At the PBEsol+SOC level, 2H-germanium carbide shows a theoretical bandgap energy of 2.26 eV.
At the MS2 level, GaPO2S2 [P1] shows a conduction-band effective mass of 0.92 m_e.